crystal; space group; case; method; remark; result; experiment
wurtzite ZnO co-doped with Na (4.17% of cation sites) and Sc (4.17% of cation sites); -; zero pressure, one Zn44Na2Sc2O48 SQS; r2SCAN meta-GGA; not checked against measurements; electromechanical coupling coefficient k_t² 9.9 %; -
rock-salt titanium carbide; Fm-3m; hafnium substituting for titanium; DFT (PBEsol); not checked against measurements; isotropic elastic dipole (positive for lattice expansion) 8.5 eV; -
reaction Ti(N(CH3)2)4* + H* → Ti(N(CH3)2)3* + HN(CH3)2* on Si-terminated TiSi(210) (axes b < c < a); -; -; optB88-vdW//rev-vdW-DF2; this method puts whole depositions too far uphill; ΔE_rxn (species adsorbed separately) -1.16 eV; -
EtOH adsorbed on bare Ge(100), with buckled dimers (p(2×2)); -; molecular adsorbate, areal density 0.78 nm⁻²; HSE06-D3//r2SCAN+rVV10; the same calculation in r2SCAN+rVV10 missed its lab check; E_ad (negative values indicate attraction to the surface) -0.92 eV; -
bare TiN(100); -; "reaction Ru(chd)(CO)3 → Ru(chd)(CO)2* + CO* (Ru(chd)(CO)3 = tricarbonyl(1,3-cyclohexadiene)ruthenium) at a full inhibitor layer of butylphosphonic acid (bound by BuPO3H2 → PC4H10O3* + ½ H2; 5.6 per nm²), less one molecule per cell,, 1.78 nm² cell, gas at 10 Pa"; transition-state theory on optB88-vdW//r2SCAN+rVV10; "not checked against measurements; from a constrained structure, not a true saddle; with estimated vibrations"; decadic logarithm of the rate coefficient in s⁻¹ for reaction out of the adsorbed state at 250 °C -32.3; -
amorphous In-Ga-Zn oxide (In:Ga:Zn = 1:1:2); -; "Zn atom (bonded to 4 O; 3.26 Å from the defect) at an O vacancy (charge +2; the missing O was bonded to 2 In and 2 Zn; nearest metals In at 2.0 Å, Zn at 2.4 Å, In at 2.5 Å, Zn at 3.2 Å and Zn at 3.3 Å)"; r2SCAN meta-GGA; "such values missed their lab check; a learned potential made the glass; includes a lasting rearrangement of the glass"; "nuclear quadrupole coupling constant C_Q of ⁶⁷Zn -26.4 MHz; quadrupolar asymmetry parameter η_Q 0.67"; -
gaseous Se2⁺; -; doublet, cation of: diselenium; ωB97X-D3(BJ); -; "ZPE correction 0.031 eV; harmonic vibrational frequency 493 cm⁻¹"; -
transfer of CH2CHCH from adsorbed Ni(CH2CHCH) to the Ni(111) surface, leaving a Ni adatom; -; -; optB88-vdW//rev-vdW-DF2; this method puts whole depositions too far uphill; ΔE_rxn (species adsorbed separately) 0.16 eV; -
tetragonal (P4mm) BaTiO3(001) sandwiched between RuO2-terminated SrRuO3(001) electrodes under short-circuit conditions; -; 17 cation planes thick, ending in BaO, cubic perovskite SrRuO3 strained to fit the film, abrupt single-domain model, with Pb in place of all the outermost cations at its top interface, polarized toward the top interface; RPBE on r2SCAN+rVV10 geometries; "not checked against measurements; sensitive to spin; a band edge may be pinned at the Fermi level; sensitive to spin in the reference capacitor"; Φ_n(top interface) − Φ_n(stoichiometric top interface) 0.04 eV; -
gaseous NF2; -; name: nitrogen difluoride; ωB97M-V without VV10//ωB97X-D3(BJ); not checked against measurements; average static electronic dipole polarizability 2.20 Å^3; -
surface reaction SiH2I2* → SiH2I* + I* on the Si-terminated IrSi(011) surface (axes b < a < c); -; -; harmonic transition-state theory on RPBE//rev-vdW-DF2; "it probably has a faster way to split; the saddle is mainly another motion than the bond's breaking; further bonds break past the saddle; the reactant is unbound in this method, so this means little"; "log10 of the rate constant of the forward reaction in s⁻¹ at 200 °C 11.0; log10 of the rate constant of the forward reaction in s⁻¹ at 300 °C 11.2; log10 of the rate constant of the forward reaction in s⁻¹ at 400 °C 11.4"; -
F_O in amorphous In-Ga-Zn-O (In:Ga:Zn = 2:1:3); -; in place of an O atom that had two Zn neighbors at 1.85 and 2.10 Å and one In neighbor at 2.15 Å; HSE06 (relaxed in HSE06); "a learned potential made the glass; not checked against measurements; one site in one model"; "energy of reaction of ½F2 with the oxygen vacancy of charge 0 to give a filled site of charge +1 (Fermi level at the bottom of the conduction band, negative if energetically favourable) -4.42 eV; energy of reaction of ½F2 with the oxygen vacancy of charge +2 to give a filled site of charge +1 (Fermi level at the bottom of the conduction band, negative if energetically favourable) -4.31 eV"; -
F_O defect in amorphous InGaZnO4 with a low mass density of 5.53 g cm⁻³; -; -; HSE06 (relaxed in HSE06); "a learned potential made the glass; not checked against measurements"; "std. dev. of ΔE_r among sites (O vacancy filling, reactant ½F2, charge state 0 to +1, Fermi level at the CB minimum) 0.31 eV; std. dev. of ΔE_r among sites (O vacancy filling, reactant ½F2, charge state +2 to +1, Fermi level at the CB minimum) 0.44 eV"; -
β-silicon carbide; -; sodium substituting for carbon, Na relaxes away from the ideal site, net defect charge +3, phonon scattering by carriers not included; PBEsol (partly with r2SCAN force constants) + T-matrix and Boltzmann transport; "the same calculation in r2SCAN missed its lab check on dopants that give free carriers; the defect's scattering is probably a little low; rough, as it's largely extrapolated to long waves; from a small supercell, whose images affect the defect strongly; rough, as a distortion around the defect is nearly unstable"; phonon thermal conductivity at room temperature and a defect density of 1 × 10²¹ cm⁻³ 36.5 W/m-K; -
interstitial oxygen in amorphous indium gallium zinc oxide (In:Ga:Zn = 4:1:1); -; site geometry at q = 0: peroxide, O(1)–In 2.21, 2.24 Å, O(2)–In 2.16, 2.19, 2.36 Å; DD-PBE0; "a learned potential made the glass; not checked against measurements, and a related check on crystals missed; a single hole may be bound too weakly; one site in one model; includes a lasting rearrangement of the glass"; "(1-/0) defect level below the bottom of the conduction band 0.58 eV; (2-/1-) defect level below the bottom of the conduction band 1.37 eV; acceptor ionization energy (1-/0) 2.38 eV; (2-/1-) defect level above the top of the valence band 1.59 eV"; -
CH3-functionalized α-cristobalite SiO2(101) with 4.9 Si–CH3 sites/nm²; -; "N atom (in F2N; bonded to 2 F, and to C of the surface) of reacted NF3 (split into CH3F2N (with CH3 from the slab, with no bond to the surface) and F (on Si)), adsorbate coverage of 0.61 per nm²"; r2SCAN on r2SCAN+rVV10 geometries; "other products may be lower; less sure, as electrons probably drifted into a level that the hole pulls down"; "Bader atomic charge q(N) in the core-hole final state, hole charge counted 0.08 e; Bader electron gain ΔN of the adsorbate in response to core ionization (overestimates the transferred charge) 0.39"; -
Ge–Mo pair (neutral atoms, isolated); -; lowest-energy state found, with respect to the isolated atoms; scalar-relativistic PBE0; not checked against measurements; "V(r = 0.7 Å) 619.9 eV; V(r = 0.8 Å) 372.8 eV; V(r = 0.9 Å) 234.6 eV; V(r = 1 Å) 150.7 eV; V(r = 1.1 Å) 97.50 eV; V(r = 1.2 Å) 63.49 eV"; -
gallium phosphide; -; boron substituting for phosphorus, in the q = -2 charge state; r2SCAN meta-GGA; -; "B–Ga distance to the 4 nearest Ga neighbors 2.07 angstrom; force constant k of the B–Ga stretch (4 nearest Ga atoms) 8.5 eV/Å²"; -
gas-phase dissociative electron attachment e⁻ + ZnCl(Me-amd) → Zn(Me-amd) + Cl⁻; -; Me-amd: N,N'-dimethylacetamidinato; ωB97M-V//ωB97X-D3(BJ); not checked against measurements; 0 K thermochemical threshold energy 1.11 eV; -
B1 zirconium nitride; -; -; RPBE; -; unit-cell parameter a 4.6188 angstrom; a = 4.6 Å (fcc)
the aqueous cleavage of the Si-C bond of SiF3-CH3 (a cluster model of a low-k organosilicate) by F⁻; -; 2 further explicit waters, etchant at 1 mol/L, associative path; ωB97M-V/C-PCM//B3LYP-D4; "this method missed its lab check; no saddle was found, so a constrained structure stands in for it; in ωB97M-V/SMD it lies below a neighboring minimum, so is no barrier from that side"; Gibbs energy of activation Δ‡G for TS1 measured from the isolated reactants (formation of the Si-F bond, 25 °C) 35.9 kJ mol⁻¹; -
YAl3N4; Cm; lanthanum substituting for yttrium, ordered compound, μ_i set to the pure elements; HSE06 hybrid DFT; "a hybrid suits this metal reservoir poorly; not checked against measurements"; "formation energy for E_F in the middle of the band gap 1.79 eV; favoured charge state with the Fermi energy at the middle of the band gap 0.00 e; charge-state +1 formation energy (E_F at the VB maximum) 1.28 eV; charge-state 0 formation energy (E_F at the VB maximum) 1.79 eV"; -
the reaction Al(N(CH3)2)3* + RuCl4* → Al(N(CH3)2)3Cl* + RuCl3* on Al-terminated RuAl(100); -; -; harmonic transition-state theory on r2SCAN+rVV10//rev-vdW-DF2; "the same calculation in rev-vdW-DF2 missed its lab check on barriers; a bond is so stretched that an adsorbate may be little more than its pieces; the barrier may be too low, as DFT didn't follow the whole path; only an estimate, as no saddle converged"; log₁₀(k_−1/s⁻¹), reverse step, per site with θ = 1 for each reacting adsorbate, T = 300 °C 7.2; -
Ti_Rh in RhAl(110) (Al/Rh-terminated, site depth 2.3 Å); -; -; rev-vdW-DF2; this method missed its lab check on pure metals; "substitutional formation energy E_form (Ti supplied by solid titanium, Rh removed to solid rhodium) 1.42 eV; energy change on moving the impurity to this site from an equivalent site 4.3 Å below the surface -0.95 eV"; -
amorphous Ga2O3; -; "O atom (bonded to 3 Ga; 2.68 Å from the defect) (the higher in coupling of 2 such) at an O vacancy holding one H (charge -1; as H on metal; the missing O was bonded to 3 Ga; nearest metals Ga at 1.1 Å, Ga at 1.6 Å, Ga at 2.5 Å, Ga at 3.1 Å and Ga at 3.4 Å)"; r2SCAN meta-GGA; "such values missed their lab check; a learned potential made the glass; metals trap two of the electrons, and in HSE06 such forms are almost never as stable as charge +1"; "C_Q (e²qQ/h) of ¹⁷O 5.36 MHz; quadrupolar asymmetry parameter η_Q 0.59"; -
amorphous In-Ga oxide (In:Ga = 3:1); -; "O atom (bonded to 2 In and 1 Ga; 3.81 Å from the defect) at an O vacancy (charge +2; the missing O was bonded to 2 In and 2 Ga; nearest metals In at 2.2 Å, Ga at 2.4 Å, In at 2.5 Å, Ga at 2.6 Å and Ga at 3.4 Å)"; r2SCAN meta-GGA; "not checked against measurements; a learned potential made the glass; includes a lasting rearrangement of the glass; without the cell's charged background, about 0.2 eV higher per unit of positive charge; with the core hole its sign may differ"; "O 1s XPS binding energy shift (initial-state approximation) referenced to the mean of all O sites in the defect-free film 0.17 eV; initial-state chemical shift of the O 1s XPS binding energy from the same atom's defect-free value 0.33 eV"; -
(10-10) surface of fluorinated wurtzite-type ZnO, 11.9 F atoms/nm²; -; "ligand transfer F* + SiCl4 → Cl* + SiFCl3, which hands Cl to a top Zn atom (originally bonded to 4 F and 1 O; already with 1 Cl in place of as many F), 1.34 nm² supercell"; r2SCAN+rVV10; "this method missed its lab check on barriers; the surface is metastable, as it has a lower form"; "E_a from the adsorbed state 0.57 eV; energy of the transition state relative to the isolated reactants 0.03 eV; reverse barrier height referenced to the adsorbed products 1.54 eV; overall activation energy with desorption included, taken as the largest climb from any state to a later one 0.57 eV"; -
boron-doped germanium (Fd-3m) with a substitutional dopant concentration of 8.1×10²⁰ cm⁻³ (1.85 at.%); -; neutral dopants in a periodic supercell, undoped r2SCAN lattice parameters, without SOC, CBM taken at L; r2SCAN meta-GGA; "the same calculation in HSE06 missed its lab check; the band edge that is followed isn't the host's outermost in this method"; calculated band gap change of the undoped host at the same hole concentration in a jellium background 0.009 eV; -
dissociation of an isolated BH2F molecule into BHF and H⁻ upon capture of a free electron; -; -; PBE0-D3(BJ)//ωB97X-D3(BJ); not checked against measurements; 0 K thermochemical threshold energy 3.69 eV; -
HNMe2 adsorbed on hydroxylated bixbyite Y2O3(111), with 3.1 bridging OH per nm²; -; coverage 0.52 per nm², intact; r2SCAN+rVV10; not checked against measurements; E_ad (negative values indicate attraction to the surface) -1.08 eV; -
bare TiSi2(001) in the C54 phase; -; tetrakis(tert-butoxo)hafnium adsorbed, at a gas pressure of 10 Pa, in a 1.57 nm² simulation cell; transition-state theory on rev-vdW-DF2//r2SCAN+rVV10; "not checked against measurements; the slab has a lower form"; common logarithm of the fraction of sites occupied by the intact molecule at equilibrium at 250 °C, disregarding reactions 0.0; -
gas-phase reaction AuMe3(PMe3) + H2O → AuMe2(OH)(PMe3) + CH4; -; -; PBE0-D3(BJ); not checked against measurements; "298 K reaction enthalpy -27.2 kJ mol⁻¹; entropy of reaction at 298 K and 1 bar -9 J/(mol K)"; -